{"formula": "MgZn2MnS4", "sg": "I-42m, tetragonal", "xc": "r2SCAN shifted to the HSE06 gap", "direct absorption edge (α = 1 μm⁻¹) [eV]": 3.52, "computed absorption onset relative to the band gap [eV]": 0.15, "direct absorption edge (α = 10 μm⁻¹) [eV]": 4.29, "589 nm absorption coefficient due to k-conserving transitions [per μm]": 0.00, "ideal solar conversion efficiency of a 0.5 micron thick PV cell without phonon-assisted absorption [%]": 1.3}
{"formula": "C15H13ClN2S", "sg": "P-1, triclinic", "xc": "r2SCAN+rVV10 shifted to the HSE06 gap", "direct absorption edge (α = 1 μm⁻¹) [eV]": 3.69, "computed absorption onset relative to the band gap [eV]": 0.06, "direct absorption edge (α = 10 μm⁻¹) [eV]": 3.87, "589 nm absorption coefficient due to k-conserving transitions [per μm]": 0.00, "ideal solar conversion efficiency of a 0.5 micron thick PV cell without phonon-assisted absorption [%]": 0.6}
{"formula": "cadmium formate dihydrate (C2H6CdO6)", "sg": "P21/c, monoclinic", "xc": "r2SCAN+rVV10 shifted to the HSE06 gap", "direct absorption edge (α = 1 μm⁻¹) [eV]": 6.75, "computed absorption onset relative to the band gap [eV]": 0.19, "direct absorption edge (α = 10 μm⁻¹) [eV]": 7.31, "589 nm absorption coefficient due to k-conserving transitions [per μm]": 0.00, "ideal solar conversion efficiency of a 0.5 micron thick PV cell without phonon-assisted absorption [%]": 0.0}
{"formula": "ordered Na0.5Li0.5H", "sg": "R-3m, rhombohedral", "xc": "r2SCAN shifted to the HSE06 gap", "direct absorption edge (α = 1 μm⁻¹) [eV]": 5.22, "computed absorption onset relative to the band gap [eV]": 0.07, "direct absorption edge (α = 10 μm⁻¹) [eV]": 5.23, "589 nm absorption coefficient due to k-conserving transitions [per μm]": 0.00, "ideal solar conversion efficiency of a 0.5 micron thick PV cell without phonon-assisted absorption [%]": 0.0}
{"formula": "KCaMoF6", "sg": "P-31c, trigonal", "xc": "r2SCAN+U shifted to the HSE06 gap", "direct absorption edge (α = 1 μm⁻¹) [eV]": 7.08, "computed absorption onset relative to the band gap [eV]": 2.51, "direct absorption edge (α = 10 μm⁻¹) [eV]": 8.42, "589 nm absorption coefficient due to k-conserving transitions [per μm]": 0.00, "ideal solar conversion efficiency of a 0.5 micron thick PV cell without phonon-assisted absorption [%]": 0.0}
{"formula": "Tl2UF8", "sg": "I4/mmm, tetragonal", "xc": "r2SCAN shifted to the HSE06 gap", "direct absorption edge (α = 1 μm⁻¹) [eV]": 2.79, "computed absorption onset relative to the band gap [eV]": 0.04, "direct absorption edge (α = 10 μm⁻¹) [eV]": 2.94, "589 nm absorption coefficient due to k-conserving transitions [per μm]": 0.00, "ideal solar conversion efficiency of a 0.5 micron thick PV cell without phonon-assisted absorption [%]": 7.0}
{"formula": "RbK3(SeO3)2", "sg": "P-3", "xc": "r2SCAN shifted to the HSE06 gap", "direct absorption edge (α = 1 μm⁻¹) [eV]": 5.89, "computed absorption onset relative to the band gap [eV]": 0.21, "direct absorption edge (α = 10 μm⁻¹) [eV]": 6.02, "589 nm absorption coefficient due to k-conserving transitions [per μm]": 0.00, "ideal solar conversion efficiency of a 0.5 micron thick PV cell without phonon-assisted absorption [%]": 0.0}
{"formula": "LiTl(NO3)2", "sg": "C2/c, monoclinic", "xc": "r2SCAN shifted to the HSE06 gap", "direct absorption edge (α = 1 μm⁻¹) [eV]": 4.72, "computed absorption onset relative to the band gap [eV]": 0.00, "direct absorption edge (α = 10 μm⁻¹) [eV]": 4.79, "589 nm absorption coefficient due to k-conserving transitions [per μm]": 0.00, "ideal solar conversion efficiency of a 0.5 micron thick PV cell without phonon-assisted absorption [%]": 0.0}
{"formula": "FrLi2I3", "sg": "P-4m2, tetragonal", "xc": "r2SCAN shifted to the HSE06 gap+SOC", "direct absorption edge (α = 1 μm⁻¹) [eV]": 4.64, "computed absorption onset relative to the band gap [eV]": 0.05, "direct absorption edge (α = 10 μm⁻¹) [eV]": 5.50, "589 nm absorption coefficient due to k-conserving transitions [per μm]": 0.00, "ideal solar conversion efficiency of a 0.5 micron thick PV cell without phonon-assisted absorption [%]": 0.0}
{"formula": "C2H9GeNO", "sg": "Pnma", "xc": "r2SCAN+rVV10 shifted to the HSE06 gap", "direct absorption edge (α = 1 μm⁻¹) [eV]": 5.40, "computed absorption onset relative to the band gap [eV]": 0.47, "direct absorption edge (α = 10 μm⁻¹) [eV]": 6.39, "589 nm absorption coefficient due to k-conserving transitions [per μm]": 0.00, "ideal solar conversion efficiency of a 0.5 micron thick PV cell without phonon-assisted absorption [%]": 0.0}
{"formula": "RbIF6", "sg": "R-3", "xc": "r2SCAN shifted to the HSE06 gap", "direct absorption edge (α = 1 μm⁻¹) [eV]": 5.26, "computed absorption onset relative to the band gap [eV]": 0.05, "direct absorption edge (α = 10 μm⁻¹) [eV]": 5.26, "589 nm absorption coefficient due to k-conserving transitions [per μm]": 0.00, "ideal solar conversion efficiency of a 0.5 micron thick PV cell without phonon-assisted absorption [%]": 0.0}
{"formula": "technetium trioxide fluoride (TcO3F)", "sg": "P21/c, monoclinic", "xc": "r2SCAN+rVV10 shifted to the HSE06 gap", "direct absorption edge (α = 1 μm⁻¹) [eV]": 3.98, "computed absorption onset relative to the band gap [eV]": 0.10, "direct absorption edge (α = 10 μm⁻¹) [eV]": 4.01, "589 nm absorption coefficient due to k-conserving transitions [per μm]": 0.00, "ideal solar conversion efficiency of a 0.5 micron thick PV cell without phonon-assisted absorption [%]": 0.0}
{"formula": "ordered Rb1.5Na0.5TlCl3", "sg": "C2/m, monoclinic", "xc": "r2SCAN+rVV10 shifted to the HSE06 gap", "direct absorption edge (α = 1 μm⁻¹) [eV]": 4.85, "computed absorption onset relative to the band gap [eV]": 0.20, "direct absorption edge (α = 10 μm⁻¹) [eV]": 5.34, "589 nm absorption coefficient due to k-conserving transitions [per μm]": 0.00, "ideal solar conversion efficiency of a 0.5 micron thick PV cell without phonon-assisted absorption [%]": 0.0}
{"formula": "SrBi2SnO6", "sg": "R3, rhombohedral", "xc": "r2SCAN shifted to the HSE06 gap+SOC", "direct absorption edge (α = 1 μm⁻¹) [eV]": 3.54, "computed absorption onset relative to the band gap [eV]": 0.01, "direct absorption edge (α = 10 μm⁻¹) [eV]": 3.59, "589 nm absorption coefficient due to k-conserving transitions [per μm]": 0.00, "ideal solar conversion efficiency of a 0.5 micron thick PV cell without phonon-assisted absorption [%]": 1.1}
{"formula": "Na4(AsO4)(OH)", "sg": "Pnma, orthorhombic", "xc": "r2SCAN shifted to the HSE06 gap", "direct absorption edge (α = 1 μm⁻¹) [eV]": 5.58, "computed absorption onset relative to the band gap [eV]": 0.09, "direct absorption edge (α = 10 μm⁻¹) [eV]": 6.54, "589 nm absorption coefficient due to k-conserving transitions [per μm]": 0.00, "ideal solar conversion efficiency of a 0.5 micron thick PV cell without phonon-assisted absorption [%]": 0.0}
{"formula": "K3La(PO4)2", "sg": "P21/m", "xc": "r2SCAN shifted to the HSE06 gap", "direct absorption edge (α = 1 μm⁻¹) [eV]": 6.89, "computed absorption onset relative to the band gap [eV]": 0.06, "direct absorption edge (α = 10 μm⁻¹) [eV]": 7.10, "589 nm absorption coefficient due to k-conserving transitions [per μm]": 0.00, "ideal solar conversion efficiency of a 0.5 micron thick PV cell without phonon-assisted absorption [%]": 0.0}
{"formula": "Sr3AcRhO6", "sg": "R-3c, rhombohedral", "xc": "r2SCAN shifted to the HSE06 gap", "direct absorption edge (α = 1 μm⁻¹) [eV]": 3.76, "computed absorption onset relative to the band gap [eV]": 0.14, "direct absorption edge (α = 10 μm⁻¹) [eV]": 4.08, "589 nm absorption coefficient due to k-conserving transitions [per μm]": 0.00, "ideal solar conversion efficiency of a 0.5 micron thick PV cell without phonon-assisted absorption [%]": 0.4}
{"formula": "K2TiCl4F", "sg": "P4/mmm", "xc": "r2SCAN+U+rVV10 shifted to the HSE06 gap", "direct absorption edge (α = 1 μm⁻¹) [eV]": 4.76, "computed absorption onset relative to the band gap [eV]": 1.81, "direct absorption edge (α = 10 μm⁻¹) [eV]": 4.89, "589 nm absorption coefficient due to k-conserving transitions [per μm]": 0.00, "ideal solar conversion efficiency of a 0.5 micron thick PV cell without phonon-assisted absorption [%]": 0.0}
{"formula": "La3Gd5O12", "sg": "I212121, orthorhombic", "xc": "r2SCAN shifted to the HSE06 gap", "direct absorption edge (α = 1 μm⁻¹) [eV]": 5.37, "computed absorption onset relative to the band gap [eV]": 0.22, "direct absorption edge (α = 10 μm⁻¹) [eV]": 5.84, "589 nm absorption coefficient due to k-conserving transitions [per μm]": 0.00, "ideal solar conversion efficiency of a 0.5 micron thick PV cell without phonon-assisted absorption [%]": 0.0}
{"formula": "BaSi4O9", "sg": "P-6c2", "xc": "r2SCAN shifted to the HSE06 gap", "direct absorption edge (α = 1 μm⁻¹) [eV]": 7.61, "computed absorption onset relative to the band gap [eV]": 1.42, "direct absorption edge (α = 10 μm⁻¹) [eV]": 8.72, "589 nm absorption coefficient due to k-conserving transitions [per μm]": 0.00, "ideal solar conversion efficiency of a 0.5 micron thick PV cell without phonon-assisted absorption [%]": 0.0}
{"formula": "RbBeP", "sg": "Pnma, orthorhombic", "xc": "r2SCAN+rVV10 shifted to the HSE06 gap", "direct absorption edge (α = 1 μm⁻¹) [eV]": 3.13, "computed absorption onset relative to the band gap [eV]": 0.36, "direct absorption edge (α = 10 μm⁻¹) [eV]": 3.23, "589 nm absorption coefficient due to k-conserving transitions [per μm]": 0.00, "ideal solar conversion efficiency of a 0.5 micron thick PV cell without phonon-assisted absorption [%]": 3.5}
{"formula": "C18H34Ge4S2", "sg": "P-1, triclinic", "xc": "r2SCAN+rVV10 shifted to the HSE06 gap", "direct absorption edge (α = 1 μm⁻¹) [eV]": 3.25, "computed absorption onset relative to the band gap [eV]": 0.08, "direct absorption edge (α = 10 μm⁻¹) [eV]": 3.25, "589 nm absorption coefficient due to k-conserving transitions [per μm]": 0.00, "ideal solar conversion efficiency of a 0.5 micron thick PV cell without phonon-assisted absorption [%]": 2.0}
{"formula": "Rb2SiOS2", "sg": "C2/m, monoclinic", "xc": "r2SCAN+rVV10 shifted to the HSE06 gap", "direct absorption edge (α = 1 μm⁻¹) [eV]": 4.93, "computed absorption onset relative to the band gap [eV]": 0.35, "direct absorption edge (α = 10 μm⁻¹) [eV]": 5.24, "589 nm absorption coefficient due to k-conserving transitions [per μm]": 0.00, "ideal solar conversion efficiency of a 0.5 micron thick PV cell without phonon-assisted absorption [%]": 0.0}
{"formula": "EuGaTeO6", "sg": "P-31c, trigonal", "xc": "r2SCAN shifted to the HSE06 gap", "direct absorption edge (α = 1 μm⁻¹) [eV]": 3.32, "computed absorption onset relative to the band gap [eV]": 0.04, "direct absorption edge (α = 10 μm⁻¹) [eV]": 3.43, "589 nm absorption coefficient due to k-conserving transitions [per μm]": 0.00, "ideal solar conversion efficiency of a 0.5 micron thick PV cell without phonon-assisted absorption [%]": 2.1}
{"formula": "Pa(SeO3)2F", "sg": "C2/c", "xc": "r2SCAN shifted to the HSE06 gap", "direct absorption edge (α = 1 μm⁻¹) [eV]": 4.48, "computed absorption onset relative to the band gap [eV]": 0.11, "direct absorption edge (α = 10 μm⁻¹) [eV]": 4.80, "589 nm absorption coefficient due to k-conserving transitions [per μm]": 0.00, "ideal solar conversion efficiency of a 0.5 micron thick PV cell without phonon-assisted absorption [%]": 0.0}
{"formula": "(C4H8O2S2)(C4H6O4)", "sg": "P-1, triclinic", "xc": "r2SCAN+rVV10 shifted to the HSE06 gap", "direct absorption edge (α = 1 μm⁻¹) [eV]": 6.14, "computed absorption onset relative to the band gap [eV]": 0.10, "direct absorption edge (α = 10 μm⁻¹) [eV]": 6.96, "589 nm absorption coefficient due to k-conserving transitions [per μm]": 0.00, "ideal solar conversion efficiency of a 0.5 micron thick PV cell without phonon-assisted absorption [%]": 0.0}
{"formula": "Na2MnCl4", "sg": "Cmmm, orthorhombic", "xc": "r2SCAN+U+rVV10 shifted to the HSE06 gap", "direct absorption edge (α = 1 μm⁻¹) [eV]": 6.15, "computed absorption onset relative to the band gap [eV]": 0.98, "direct absorption edge (α = 10 μm⁻¹) [eV]": 6.89, "589 nm absorption coefficient due to k-conserving transitions [per μm]": 0.00, "ideal solar conversion efficiency of a 0.5 micron thick PV cell without phonon-assisted absorption [%]": 0.0}
{"formula": "YBi3Cr4O12", "sg": "Pm, monoclinic", "xc": "r2SCAN+U shifted to the HSE06 gap", "direct absorption edge (α = 1 μm⁻¹) [eV]": 4.04, "computed absorption onset relative to the band gap [eV]": 0.30, "direct absorption edge (α = 10 μm⁻¹) [eV]": 4.21, "589 nm absorption coefficient due to k-conserving transitions [per μm]": 0.00, "ideal solar conversion efficiency of a 0.5 micron thick PV cell without phonon-assisted absorption [%]": 0.0}
{"formula": "HgN2Br2", "sg": "C2/m", "xc": "r2SCAN+rVV10 shifted to the HSE06 gap", "direct absorption edge (α = 1 μm⁻¹) [eV]": 4.41, "computed absorption onset relative to the band gap [eV]": 0.38, "direct absorption edge (α = 10 μm⁻¹) [eV]": 4.68, "589 nm absorption coefficient due to k-conserving transitions [per μm]": 0.00, "ideal solar conversion efficiency of a 0.5 micron thick PV cell without phonon-assisted absorption [%]": 0.0}
{"formula": "Sm2Ta2O7Cl2", "sg": "C2/m, monoclinic", "xc": "r2SCAN shifted to the HSE06 gap", "remark": "4f levels left out", "direct absorption edge (α = 1 μm⁻¹) [eV]": 4.81, "computed absorption onset relative to the band gap [eV]": 0.15, "direct absorption edge (α = 10 μm⁻¹) [eV]": 5.64, "589 nm absorption coefficient due to k-conserving transitions [per μm]": 0.00, "ideal solar conversion efficiency of a 0.5 micron thick PV cell without phonon-assisted absorption [%]": 0.0}
{"formula": "K3Ni2PaO6", "sg": "C2/m", "xc": "r2SCAN+U shifted to the HSE06 gap", "direct absorption edge (α = 1 μm⁻¹) [eV]": 5.05, "computed absorption onset relative to the band gap [eV]": 0.26, "direct absorption edge (α = 10 μm⁻¹) [eV]": 5.76, "589 nm absorption coefficient due to k-conserving transitions [per μm]": 0.00, "ideal solar conversion efficiency of a 0.5 micron thick PV cell without phonon-assisted absorption [%]": 0.0}
{"formula": "C12H20Cl2PdS2", "sg": "P-1, triclinic", "xc": "r2SCAN+rVV10 shifted to the HSE06 gap", "direct absorption edge (α = 1 μm⁻¹) [eV]": 3.84, "computed absorption onset relative to the band gap [eV]": 0.45, "direct absorption edge (α = 10 μm⁻¹) [eV]": 4.34, "589 nm absorption coefficient due to k-conserving transitions [per μm]": 0.00, "ideal solar conversion efficiency of a 0.5 micron thick PV cell without phonon-assisted absorption [%]": 0.3}